CaSrBi in Imm2, No. 44 by PBEsol → formation enthalpy -0.78 eV per atom
MoTe2, sheet, uniaxial strain of +1% in the sheet plane, transverse to the shortest primitive vector by PBE (remark: doubtful) → electronic DOS in a window of about ±0.2 eV centered on the Fermi energy 0.222 states/eV per atom
auricupride (Cu3Au) by PBE → lowest zone-centre optic mode frequency (negative when imaginary) 113.5 1/cm
Ti2CoCu in P4/mmm, No. 123 by EAM (force field) → bulk modulus B_0 122 GPa
BiScTe3, sheet by HSE03 → computed electronic band gap 1.73 eV
ordered Mg0.75Zn0.25O in Pm-3m, No. 221, pressure: 20 GPa by GW (G0W0 from PBE) → computed electronic band gap 5.25 eV
CdPbO2 in P4/nmm, No. 129 by r²SCAN+rVV10 → volume per atom 16.7 Å³ per atom
InScN2 in Pna21, -2.4% uniaxial strain along [100] by PBEsol → volume per atom 14.7 Å³ per atom
SrVSi3O9 in P-6c2 by PBE+U → maximum local spin moment 1.010 μ_B
Pb2TiBiO6 in Fm-3m, No. 225, pressure: 4 GPa by revPBE → electronic DOS in a window of about ±0.2 eV centered on the Fermi energy 0.199 states/eV per atom
B2PN in P-4m2, No. 115 by HSE06 → computed electronic band gap 1.40 eV
In2GaAlO6 in P-6m2, No. 187, +1.5% uniaxial deformation along [11-20] by MACE-MPA-0 (machine-learned potential) → volume per atom 11.7 Å³ per atom